Calculated properties

| Formula | Symmetry | Theory | Result |
|---|---|---|---|
| K₂CuNiO₄ | Fdd2, No. 43 | r²SCAN+U | 2p orbital population per O atom (occupied states) 5.0; centroid of the occupied O 2p PDOS (E_VBM = 0) -2.44 eV |
| BaAuScTe3 | Pnma | r²SCAN+rVV10 | 5p orbital population per Ba atom (occupied states) 6.0; centroid of the occupied Ba 5p PDOS (E_VBM = 0) -13.84 eV; 5d orbital population per Au atom (occupied states) 9.8; centroid of the occupied Au 5d PDOS (E_VBM = 0) -4.39 eV; 3d orbital population per Sc atom (occupied states) 1.7; centroid of the occupied Sc 3d PDOS (E_VBM = 0) -2.67 eV |
| Ho₂Ni₂Sn | P4/mbm, No. 127 | r²SCAN | 5d orbital population per Ho atom (occupied states) 2.3; centroid of the occupied Ho 5d PDOS (E_F = 0) -2.42 eV; 3d orbital population per Ni atom (occupied states) 8.9; centroid of the occupied Ni 3d PDOS (E_F = 0) -1.79 eV; 5s orbital population per Sn atom (occupied states) 1.3; centroid of the occupied Sn 5s PDOS (E_F = 0) -7.89 eV |
| RbLiPbI₄ | P2₁/m, No. 11 | r²SCAN+rVV10 | 4p orbital population per Rb atom (occupied states) 6.0; centroid of the occupied Rb 4p PDOS (E_VBM = 0) -10.09 eV; 6s orbital population per Pb atom (occupied states) 2.0; centroid of the occupied Pb 6s PDOS (E_VBM = 0) -6.96 eV; 6p orbital population per Pb atom (occupied states) 1.5; 5p orbital population per I atom (occupied states) 5.5 |
| La12ZrCo7 | R-3 | r²SCAN | 3d orbital population per Co atom (occupied states) 7.9; centroid of the occupied Co 3d PDOS (E_F = 0) -1.66 eV |
| Sc₆SbSe₅ | C2/m, No. 12 | r²SCAN | 3d orbital population per Sc atom (occupied states) 1.9; centroid of the occupied Sc 3d PDOS (E_F = 0) -3.18 eV; 5s orbital population per Sb atom (occupied states) 1.6; centroid of the occupied Sb 5s PDOS (E_F = 0) -10.36 eV; 5p orbital population per Sb atom (occupied states) 4.1; centroid of the occupied Sb 5p PDOS (E_F = 0) -3.16 eV |
| Ir₅Ga₃ | Cmmm, No. 65 | r²SCAN | 5d orbital population per Ir atom (occupied states) 8.0; centroid of the occupied Ir 5d PDOS (E_F = 0) -2.90 eV; 4s orbital population per Ga atom (occupied states) 1.1; centroid of the occupied Ga 4s PDOS (E_F = 0) -7.84 eV; 4p orbital population per Ga atom (occupied states) 2.2; centroid of the occupied Ga 4p PDOS (E_F = 0) -4.72 eV |
| RbTlPuF₆ | P3̄1c, No. 163 | r²SCAN+U | 6d orbital population per Pu atom (occupied states) 1.2; centroid of the occupied Pu 6d PDOS (E_VBM = 0) -3.77 eV; 5f orbital population per Pu atom (occupied states) 4.7; centroid of the occupied Pu 5f PDOS (E_VBM = 0) -1.21 eV; 2p orbital population per F atom (occupied states) 5.5; centroid of the occupied F 2p PDOS (E_VBM = 0) -3.09 eV |
| La₂Pt₄AgZn₃ | P4̄m2, No. 115 | r²SCAN | 5d orbital population per La atom (occupied states) 2.2; centroid of the occupied La 5d PDOS (E_F = 0) -2.97 eV; 4f orbital population per La atom (occupied states) 0.2; centroid of the occupied La 4f PDOS (E_F = 0) -2.35 eV; 5d orbital population per Pt atom (occupied states) 9.2; centroid of the occupied Pt 5d PDOS (E_F = 0) -3.24 eV |
| EuFeOSe | P4/nmm, No. 129 | r²SCAN | 2p orbital population per O atom (occupied states) 4.7; centroid of the occupied O 2p PDOS (E_F = 0) -3.26 eV; 4p orbital population per Se atom (occupied states) 4.7; centroid of the occupied Se 4p PDOS (E_F = 0) -4.11 eV |
| MgPd₉Sb₂ | P4/mmm, No. 123 | r²SCAN | 4d orbital population per Pd atom (occupied states) 9.4; centroid of the occupied Pd 4d PDOS (E_F = 0) -2.74 eV; 5s orbital population per Sb atom (occupied states) 1.6; centroid of the occupied Sb 5s PDOS (E_F = 0) -9.80 eV; 5p orbital population per Sb atom (occupied states) 3.0; centroid of the occupied Sb 5p PDOS (E_F = 0) -4.93 eV |
| BaAgIn3 | I4mm | r²SCAN | 5p orbital population per Ba atom (occupied states) 6.0; centroid of the occupied Ba 5p PDOS (E_F = 0) -13.84 eV; 4d orbital population per Ag atom (occupied states) 9.8; centroid of the occupied Ag 4d PDOS (E_F = 0) -5.05 eV; 5s orbital population per In atom (occupied states) 1.3; centroid of the occupied In 5s PDOS (E_F = 0) -5.28 eV |
| NaAgMnTe₃ | P2₁/m, No. 11 | r²SCAN+rVV10 | 4d orbital population per Ag atom (occupied states) 9.9; centroid of the occupied Ag 4d PDOS (E_F = 0) -4.56 eV; 3d orbital population per Mn atom (occupied states) 5.5; centroid of the occupied Mn 3d PDOS (E_F = 0) -3.42 eV; 5s orbital population per Te atom (occupied states) 1.9; centroid of the occupied Te 5s PDOS (E_F = 0) -11.18 eV |
| Mg₃RhAl₃Ge₂ | P6̄2m, No. 189 | r²SCAN | 4d orbital population per Rh atom (occupied states) 8.7; centroid of the occupied Rh 4d PDOS (E_F = 0) -2.78 eV; 3p orbital population per Al atom (occupied states) 2.4; centroid of the occupied Al 3p PDOS (E_F = 0) -3.80 eV; 4s orbital population per Ge atom (occupied states) 1.5; centroid of the occupied Ge 4s PDOS (E_F = 0) -8.58 eV |
| TiNbPt6 | P4/mmm | r²SCAN | 3d orbital population per Ti atom (occupied states) 2.7; centroid of the occupied Ti 3d PDOS (E_F = 0) -3.42 eV; 4d orbital population per Nb atom (occupied states) 4.1; centroid of the occupied Nb 4d PDOS (E_F = 0) -4.18 eV; 5d orbital population per Pt atom (occupied states) 8.9; centroid of the occupied Pt 5d PDOS (E_F = 0) -4.35 eV |
| VPt₈Ga₂ | C2/m, No. 12 | r²SCAN | 3d orbital population per V atom (occupied states) 3.7; centroid of the occupied V 3d PDOS (E_F = 0) -2.25 eV; 5d orbital population per Pt atom (occupied states) 9.0; centroid of the occupied Pt 5d PDOS (E_F = 0) -3.53 eV; 4s orbital population per Ga atom (occupied states) 1.1; centroid of the occupied Ga 4s PDOS (E_F = 0) -7.77 eV |
| IrTa(PO₄)₃ | P1, No. 1 | r²SCAN | 5d orbital population per Ir atom (occupied states) 6.6; centroid of the occupied Ir 5d PDOS (E_VBM = 0) -3.32 eV; 5d orbital population per Ta atom (occupied states) 2.3; centroid of the occupied Ta 5d PDOS (E_VBM = 0) -6.32 eV; 3p orbital population per P atom (occupied states) 1.0; centroid of the occupied P 3p PDOS (E_VBM = 0) -6.90 eV |
| Sr₂PdSn₈ | P4/mmm, No. 123 | r²SCAN | 4d orbital population per Pd atom (occupied states) 9.3; centroid of the occupied Pd 4d PDOS (E_F = 0) -3.76 eV; 5s orbital population per Sn atom (occupied states) 1.7; centroid of the occupied Sn 5s PDOS (E_F = 0) -7.01 eV; 5p orbital population per Sn atom (occupied states) 2.6; centroid of the occupied Sn 5p PDOS (E_F = 0) -2.88 eV |
| Tl2ThSe3 | C2/m | r²SCAN+rVV10 | 6s orbital population per Tl atom (occupied states) 1.9; centroid of the occupied Tl 6s PDOS (E_VBM = 0) -4.23 eV; 6p orbital population per Tl atom (occupied states) 0.9; 6d orbital population per Th atom (occupied states) 2.3; 5f orbital population per Th atom (occupied states) 0.6; centroid of the occupied Th 5f PDOS (E_VBM = 0) -1.36 eV |
| Fe₂Ni₈Cu | C2/m, No. 12 | r²SCAN | 3d orbital population per Fe atom (occupied states) 6.6; centroid of the occupied Fe 3d PDOS (E_F = 0) -3.50 eV; 3d orbital population per Ni atom (occupied states) 8.8; centroid of the occupied Ni 3d PDOS (E_F = 0) -2.24 eV; 3d orbital population per Cu atom (occupied states) 9.7; centroid of the occupied Cu 3d PDOS (E_F = 0) -3.35 eV |
| Ag₄Zn₅Ga₂ | P2/m, No. 10 | r²SCAN | 4d orbital population per Ag atom (occupied states) 9.8; centroid of the occupied Ag 4d PDOS (E_F = 0) -5.47 eV; 3d orbital population per Zn atom (occupied states) 10; centroid of the occupied Zn 3d PDOS (E_F = 0) -7.97 eV; 4s orbital population per Ga atom (occupied states) 1.3; centroid of the occupied Ga 4s PDOS (E_F = 0) -6.78 eV |
| CaHgSiO₄·H₂O | Cc, No. 9 | r²SCAN | 2p orbital population per O atom (occupied states) 5.2; centroid of the occupied O 2p PDOS (E_VBM = 0) -2.58 eV |
| Mg2GaSn2 | Cmc21 | r²SCAN | 5p orbital population per Sn atom (occupied states) 3.1; centroid of the occupied Sn 5p PDOS (E_F = 0) -2.98 eV |
| Cu₃Co₄O₁₂ | Im3̄, No. 204 | r²SCAN+U | 3d orbital population per Cu atom (occupied states) 9.0; centroid of the occupied Cu 3d PDOS (E_F = 0) -3.41 eV; 3d orbital population per Co atom (occupied states) 7.0; centroid of the occupied Co 3d PDOS (E_F = 0) -3.29 eV; 2p orbital population per O atom (occupied states) 4.9; centroid of the occupied O 2p PDOS (E_F = 0) -3.84 eV |